| crystal | space group | case | method | remark | result | measured |
|---|---|---|---|---|---|---|
| RaAg2SnSe4 | I222 | neutral Ra monovacancy, 32-atom cell, from the pure elements | TM | doubtful: it includes the strain energy of another functional's geometry | E_form 5.93 eV | - |
| Nb4CoRu3Al2 | C2 | - | r2SCAN meta-GGA | - | V/N 15.8 A^3/atom | - |
| Ca2SnO4 | Pbam | Mn-for-Ca substitution, 1 in 8 | DFT (PBEsol) | - | total spin magnetic moment of the cell 5 Bohr magnetons; highest spin magnetic moment among all atomic sites 4.318 Bohr magnetons | - |
| Sc6Te2Se | C2/m | neutral Sc monovacancy (next to 2 Se), 27-atom cell | r2SCAN-L | - | density of states within about 0.4 eV of the Fermi energy 0.863 states/eV per atom | - |
| WAs2 | C2/m | Cr substituting for W, 1 in 12 | HSE12 | - | density of states within about 0.4 eV of the Fermi energy 0.241 states/eV per atom; spin polarization P close to the Fermi level -2.63 %; total spin magnetic moment of the cell 2.715 Bohr magnetons; highest spin magnetic moment among all atomic sites 3.115 Bohr magnetons | - |
| Fe13Ge3 | Pm-3m | Mn-for-Ge substitution, 1 in 6 | DFT-LDA | doubtful: it includes the strain energy of another functional's geometry | energy of substitution 1.04 eV | - |
| Co4CuGa5 | P4/mmm | (110) surface, 8.0 Å film | PET-OMat-S (machine-learned potential) | - | surface energy 1.24 J m⁻² | - |
| YAu8Al4 | C2/m | neutral C interstitial, 26-atom cell | r2SCAN+SOC | - | density of states within about 0.4 eV of the Fermi energy 0.294 states/eV per atom | - |
| tetragonal perovskite SrHfO3 | - | Ti-for-Sr substitution, 1 in 8 | DFT-LDA | - | calculated largest energy gap near the Fermi level 3.202 eV; calculated E_LUMO − E_HOMO 0.073 eV | undoped SrHfO3 (cubic perovskite, Pm-3m): band gap = 6.1 eV |
| Mg3PdCu | Cmcm | - | PET-OMat-S (machine-learned potential) | - | formation enthalpy -0.34 eV atom⁻¹ | - |
| SrIr2GaSn | P4/nmm | neutral C interstitial, 30-atom cell, from the pure elements | r2SCAN meta-GGA | - | E_form 2.03 eV | - |
| Hf3N4 | R-3m | (11-20) surface, 8.5 Å film | SevenNet-0 (machine-learned potential) | - | surface energy 1.87 J m⁻² | - |
| Ca2Hf3O8 | C2/m | (110) surface, 16.4 Å film | DFT-LDA | - | electron affinity χ 2.53 eV | - |
| MoPt5 | P-62m | (10-10) slab, 8.3 Å film | MEAM (force field) | - | surface energy 2.32 J m⁻² | - |
| TaPd2Au | Fmmm | - | r2SCAN meta-GGA | - | Debye temperature derived from elastic moduli 297.2 K | - |
| CoPd2 | C2/m | (100) slab, 9.7 Å film | DFT (PBEsol) | - | net magnetization 0.88 Bohr magnetons per atom | - |